Simulation summary

crystal  case  method  remark  change in ionisation energy from the bare film (from the bulk band edge, mean of both faces) [eV]
free-standing (112) slab of tetragonal (P42/nmc) HfO2 with 8 cation layers  indices w.r.t. 3.6×3.6×5.2 Å cell, O swapped for 2 F on both sides, 3× per side per 36 Å²  r2SCAN+rVV10  not checked against measurements; the bare film is only metastable; it may have no barrier to the lower form; only metastable  3.82
vacuum-separated Hf0.5Zr0.5O2 (011) slab containing 8 cation planes and constructed from the non-centrosymmetric orthorhombic structure (space group Pca2_1)  Ps along c, interleaved Hf and Zr atomic layers, double-sided HCl adsorption, 3 per side per 37 Å² cell  one-shot HSE06 on r2SCAN+rVV10 orbitals and geometries  not checked against measurements; the bare film is only metastable; it may have no barrier to the lower form; some molecules are loosely bound and turn easily; sensitive to the arrangement of H; only metastable  1.90
nonpolar o-phase (Pbcn) ZrO2 (011) film with 8 layers of metal ions and vacuum on both sides  planes indexed using lattice constants 5.0, 5.6, 5.2 Å, after adsorption of 3 H2O on each face of the 38 Å² cell  r2SCAN+rVV10  not checked against measurements; the Pbcn crystal isn't quite a minimum; the bare film is only metastable; sensitive to the arrangement of H  0.24